DFT results

We ran r²SCAN on a substitutional Cd impurity at the Si site (CdSi) in 4H-CSi (space group P63mc) (at the h site of Si, total magnetic moment 3 μ_B for q = +1 and 2 μ_B for q = 0) (remark: such energies were too low in their lab check) and found that its classical (Franck-Condon) emission energy for radiative electron capture at charge +1 is 2.16 eV and its E_opt (vertical), hole photoionization to the valence band from charge +1 is 0.44 eV.

When a substitutional Mo impurity at the Ga site (MoGa) in GaN (total magnetization (μB): 0 for q = +3, 1 for q = +2) is calculated with DD-r²SCAN (remark: such values missed their lab check), the classical (Franck-Condon) emission energy for radiative electron capture at charge +3 is 2.03 eV, the vertical electron photoionization energy of the defect in charge state +2 is 3.32 eV, the Eem^vert (h⁺ capture, initial q = +2) is 0.37 eV and the E_opt (vertical), hole photoionization to the valence band from charge +3 is 1.66 eV.

We ran DD-r²SCAN on Mg on Si's site in β-Si3N4 (space group P63/m) (net spin 1 μB at charge -1 and 0 μB at charge -2) (remark: such values missed their lab check) and found that its classical (Franck-Condon) emission energy for radiative electron capture at charge -1 is 3.94 eV, its vertical electron photoionization energy of the defect in charge state -2 is 5.84 eV, its Eem^vert (h⁺ capture, initial q = -2) is 1.11 eV and its E_opt (vertical), hole photoionization to the valence band from charge -1 is 3.01 eV.

We ran HISS on C on N's site in wurtzite AlN (space group P63mc) (net spin 0 μB at charge +5 and 1 μB at charge +4, in a metastable form at charge +4) (remark: it has rearranged away from the named sites; an unsure charge correction; such values missed their lab check) and found that its classical (Franck-Condon) emission energy for radiative electron capture at charge +5 is 4.51 eV and its E_opt (vertical), hole photoionization to the valence band from charge +5 is 2.11 eV.

When a Tc atom occupying a Hf lattice site in monoclinic HfO2 (space group P21/c, monoclinic) (net spin 1 μB at charge +2 and 2 μB at charge +1) is calculated with HSE06 (remark: the host also self-traps holes; such energies were too low in their lab check), the Eem^vert (h⁺ capture, initial q = +1) is 0.11 eV and the E_opt (vertical), hole photoionization to the valence band from charge +2 is 2.02 eV.

When a pair made of an interstitial H atom and a Zn vacancy defect (H_i–v_Zn) in monoclinic GaInO4Zn (space group P2/m) (no cation disorder, net spin moment per supercell 1 μB in charge state 0 and 0 μB in charge state -1) is calculated with r²SCAN (remark: one charge is never the lowest (negative U); such energies were too low in their lab check), the classical (Franck-Condon) emission energy for radiative electron capture at charge 0 is 1.26 eV and the E_opt (vertical), hole photoionization to the valence band from charge 0 is 0.53 eV.

We ran HISS on a substitutional Cr impurity at the Ga site (CrGa) in β-Ga2O3 (space group C2/m) (gallium site having 4 oxygen neighbours, mean distance 1.84 Å, excess of spin-up over spin-down worth 1 μB at charge +2 and 2 μB at charge +1, charge +1 relaxed to a metastable form) (remark: such values missed their lab check) and found that its classical (Franck-Condon) emission energy for radiative electron capture at charge +2 is 2.80 eV.

We ran HSE06 on a pair made of an O vacancy defect and a substitutional S impurity at the O site (VO–SO) in quartz (O2Si) (space group P3221) (overall spin moment 1 μB when the defect charge is +1, 0 μB when it is 0, metastable arrangement when it is 0) (remark: one charge is never the lowest (negative U); such energies were too low in their lab check) and found that its classical (Franck-Condon) emission energy for radiative electron capture at charge +1 is 1.49 eV, its vertical electron photoionization energy of the defect in charge state 0 is 4.39 eV, its Eem^vert (h⁺ capture, initial q = 0) is 3.44 eV and its E_opt (vertical), hole photoionization to the valence band from charge +1 is 6.33 eV.

When a pair made of an interstitial H atom and Ag on a lattice site (H_i–Ag_Si) in Si (total magnetization (μB): 2 for q = 0, 1 for q = -1) is calculated with r²SCAN (remark: the spin is unsure; such energies were too low in their lab check), the classical (Franck-Condon) emission energy for radiative electron capture at charge 0 is 0.13 eV, the vertical electron photoionization energy of the defect in charge state -1 is 0.34 eV, the Eem^vert (h⁺ capture, initial q = -1) is 0.44 eV and the E_opt (vertical), hole photoionization to the valence band from charge 0 is 0.64 eV.

When Ni on a lattice site (NiGe) in Ge (total magnetization (μB): 2 for q = 0, 1 for q = -1) is calculated with HISS (remark: the spin is unsure; such values missed their lab check), the classical (Franck-Condon) emission energy for radiative electron capture at charge 0 is 0.82 eV and the E_opt (vertical), hole photoionization to the valence band from charge 0 is 0.24 eV.

We ran HSE06 on a substitutional Ag impurity at the Ti site (AgTi) in rutile O2Ti (overall spin moment 1 μB when the defect charge is 0, 0 μB when it is -1, metastable arrangement when it is 0) (remark: the spin is unsure; depends on the cell's size; such energies were too low in their lab check) and found that its classical (Franck-Condon) emission energy for radiative electron capture at charge 0 is 1.80 eV.

When an In vacancy defect (VIn) in InP (overall spin moment 1 μB when the defect charge is 0, 2 μB when it is -1, metastable arrangement when it is 0) is calculated with DD-r²SCAN (remark: the same atoms are lower as another defect; may be a broken-symmetry spin state; the spin is unsure; such values missed their lab check), the classical (Franck-Condon) emission energy for radiative electron capture at charge 0 is 0.74 eV and the E_opt (vertical), hole photoionization to the valence band from charge 0 is 0.74 eV.

When a substitutional Re impurity at the Zr site (ReZr) in m-O2Zr (total magnetization (μB): 0 for q = +3, 1 for q = +2) is calculated with DD-r²SCAN (remark: such values missed their lab check), the classical (Franck-Condon) emission energy for radiative electron capture at charge +3 is 3.37 eV and the vertical electron photoionization energy of the defect in charge state +2 is 5.21 eV.

When Ru on Ga's site in zinc-blende GaAs (space group F-43m) (net spin 0 μB at charge +1 and 1 μB at charge 0) is calculated with r²SCAN (remark: such energies were too low in their lab check), the classical (Franck-Condon) emission energy for radiative electron capture at charge +1 is 0.32 eV, the vertical electron photoionization energy of the defect in charge state 0 is 0.60 eV, the Eem^vert (h⁺ capture, initial q = 0) is 0.36 eV and the E_opt (vertical), hole photoionization to the valence band from charge +1 is 0.64 eV.

We ran r²SCAN on Ga on a lattice site (GaC) in cubic C (space group Fd-3m) (total magnetization (μB): 1 for q = 0, 0 for q = -1) (remark: such energies were too low in their lab check) and found that its classical (Franck-Condon) emission energy for radiative electron capture at charge 0 is 3.51 eV, its vertical electron photoionization energy of the defect in charge state -1 is 3.77 eV, its Eem^vert (h⁺ capture, initial q = -1) is 0.59 eV and its E_opt (vertical), hole photoionization to the valence band from charge 0 is 0.85 eV.

We ran HSE06 on an O interstitial (O_i) in α-Al2O3 (total magnetization (μB): 1 for q = -1, 0 for q = -2) (remark: one charge is never the lowest (negative U); such energies were too low in their lab check) and found that its classical (Franck-Condon) emission energy for radiative electron capture at charge -1 is 1.30 eV, its vertical electron photoionization energy of the defect in charge state -2 is 6.97 eV, its Eem^vert (h⁺ capture, initial q = -2) is 1.15 eV and its E_opt (vertical), hole photoionization to the valence band from charge -1 is 6.81 eV.

When a Si vacancy defect (VSi) in hafnon (HfO4Si) (overall spin moment 1 μB when the defect charge is -3, 0 μB when it is -4, metastable arrangement when it is -3) is calculated with r²SCAN (remark: one charge is never the lowest (negative U); an unsure charge correction; such energies were too low in their lab check), the classical (Franck-Condon) emission energy for radiative electron capture at charge -3 is 3.41 eV, the vertical electron photoionization energy of the defect in charge state -4 is 4.82 eV, the Eem^vert (h⁺ capture, initial q = -4) is 1.18 eV and the E_opt (vertical), hole photoionization to the valence band from charge -3 is 2.58 eV.

When a substitutional Be impurity at the In site (BeIn) in bixbyite In2O3 (space group Ia-3) (6-fold O-coordinated In site, mean distance 2.19 Å, total magnetic moment 2 μB for q = +1 and 1 μB for q = 0) is calculated with DD-r²SCAN (remark: the same atoms are lower as another defect; such values missed their lab check), the classical (Franck-Condon) emission energy for radiative electron capture at charge +1 is 0.87 eV and the vertical electron photoionization energy of the defect in charge state 0 is 3.18 eV.